rhombohedral YZrSb2 [R-3m, no. 166] / PET-OMAD-S (machine-learned potential) / shear modulus (Hill average) 37.92 GPa / Young's modulus (Hill average) 98.73 GPa / elastic constant C11 130.2 GPa / elastic constant C12 47.35 GPa / elastic constant C13 70.18 GPa / elastic constant C33 111.3 GPa
Ag2TeI6 [R-3] / DFT-LDA / shear modulus (Hill average) 9.78 GPa / Young's modulus (Hill average) 25.71 GPa / elastic constant C11 42.84 GPa / elastic constant C12 18.31 GPa / elastic constant C13 15.98 GPa
Y4S2TeSeH4 [C2/m] / PET-OMAD-S (machine-learned potential) / shear modulus (Hill average) 81.10 GPa / Young's modulus (Hill average) 185.8 GPa / Poisson's ratio (Hill average) 0.145 / longitudinal speed of sound in a polycrystal 5.978 km/s / transverse speed of sound in a polycrystal 3.851 km/s / elastic Debye temperature 500.0 K
SrSnO3 [Cmcm] / DFT (r2SCAN) / shear modulus (Hill average) 79.83 GPa / Young's modulus (Hill average) 201.9 GPa / Poisson's ratio (Hill average) 0.265 / longitudinal speed of sound in a polycrystal 6.271 km/s / transverse speed of sound in a polycrystal 3.547 km/s
orthorhombic ordered Hf0.25Zr0.75O2 [C222, no. 21] / PET-MAD-S 1.6 (machine-learned potential) / shear modulus (Hill average) 29.38 GPa / Young's modulus (Hill average) 83.50 GPa / Poisson's ratio (Hill average) 0.421 / longitudinal speed of sound in a polycrystal 6.197 km/s / transverse speed of sound in a polycrystal 2.288 km/s / elastic Debye temperature 318.6 K
cubic Zr3TiN [Pm-3m, no. 221] / SevenNet-l3i5 (machine-learned potential) / shear modulus (Hill average) 35.34 GPa / Young's modulus (Hill average) 97.29 GPa / elastic constant C11 204.6 GPa / elastic constant C12 94.47 GPa / elastic constant C44 26.07 GPa / Poisson's ratio (Hill average) 0.376
defect chalcopyrite zinc gallium selenide [I-4, no. 82] / DFT (PBEsol) / shear modulus (Hill average) 26.30 GPa / Young's modulus (Hill average) 65.50 GPa / elastic constant C11 63.55 GPa / elastic constant C12 30.08 GPa / elastic constant C13 33.05 GPa / elastic constant C33 67.06 GPa
orthorhombic ZrTiAu [Imma, no. 74] / PET-OMAD-S (machine-learned potential) / shear modulus (Hill average) 50.05 GPa / Young's modulus (Hill average) 133.1 GPa / Poisson's ratio (Hill average) 0.330 / longitudinal speed of sound in a polycrystal 4.400 km/s / transverse speed of sound in a polycrystal 2.219 km/s / elastic Debye temperature 281.1 K
orthorhombic SrCaMgAsSb [Cmc21, no. 36] / DFT (r2SCAN) / shear modulus (Hill average) 26.29 GPa / Young's modulus (Hill average) 65.01 GPa / Poisson's ratio (Hill average) 0.236 / longitudinal speed of sound in a polycrystal 4.418 km/s / transverse speed of sound in a polycrystal 2.596 km/s
tetragonal Zn4InHg3Al4 [I4mm, no. 107] / PET-OMAD-S (machine-learned potential) / shear modulus (Hill average) 14.00 GPa / Young's modulus (Hill average) 39.08 GPa / highest zone-centre vibration of the computed cell 296.4 cm⁻¹ / energy of mixing from ZnInAl and ZnHgAl in the P4/nmm structure 3.578 meV/atom / Poisson's ratio (Hill average) 0.396 / longitudinal speed of sound in a polycrystal 3.155 km/s
orthorhombic ordered YSBr0.5I0.5 [Pmm2, no. 25] / rVV10 / shear modulus (Hill average) 16.01 GPa / Young's modulus (Hill average) 39.64 GPa / Poisson's ratio (Hill average) 0.238
tetragonal HfTiZnCu [P4mm, no. 99] / PET-OMat-S (machine-learned potential) / shear modulus (Hill average) 40.50 GPa / Young's modulus (Hill average) 108.2 GPa / elastic constant C11 159.6 GPa / elastic constant C12 71.27 GPa / elastic constant C13 104.1 GPa / elastic constant C33 114.3 GPa